Computed values

## clean GaN(10-10) surface after uptake of 8.1 Cl atoms/nm², 0.99 nm² cell
HSE06//r2SCAN+rVV10 results
remark: a rebuilt layer, which a real surface needn't reach
VBM of the upper half of the slab vs. vacuum: -7.79 eV
conduction band edge of the slab's upper half on the absolute (vacuum) scale: -4.26 eV

## clean InP(110) surface after uptake of 16.3 Br atoms/nm², 1.47 nm² cell
HSE06//r2SCAN+rVV10 results
remark: a lower structure may exist; a rebuilt layer, which a real surface needn't reach; r2SCAN+rVV10 missed its lab check on level shifts
VBM of the upper half of the slab vs. vacuum: -6.80 eV
conduction band edge of the slab's upper half on the absolute (vacuum) scale: -5.22 eV